Simulation summary

Compound & Symmetry & System & Theory & Remark & Result \\
\hline
theta-Al2O3 & C2/m & Si dopant on an Al site neighboring a Ga dopant on an Al site, charge 0, spin 1/2, on the Al site with 4 O at a mean 1.77 Å and the Al site with 4 O at a mean 1.77 Å, about C1 symmetry, nucleus: O with 1 Si at 1.66 Å, 1 Al at 1.80 Å and 1 Ga at 1.95 Å, 1.66 Å from the atom with the most spin & r²SCAN on HSE06 geometries & this charge is never the stable one; in a test radical the isotropic part was over 25% off the all-electron value & isotropic ¹⁷O hyperfine coupling a -211 MHz; axial ¹⁷O hyperfine coupling b (A∥ = a + 2b) -20.8 MHz \\
monoclinic HfO2 & - & Tc dopant on a Hf site, charge 0, spin 3/2, about C1 symmetry, nucleus: O with 3 Hf at 2.07 to 2.13 Å, 2.71 Å from the atom with the most spin & PBEsol on HSE06 geometries & - & isotropic ¹⁷O hyperfine coupling a -7.20 MHz; axial ¹⁷O hyperfine coupling b (A∥ = a + 2b) -2.30 MHz; quadrupole coupling eQVzz/h of ¹⁷O 1.38 MHz; net spin on the atom (in its Voronoi cell) 0.049 electrons \\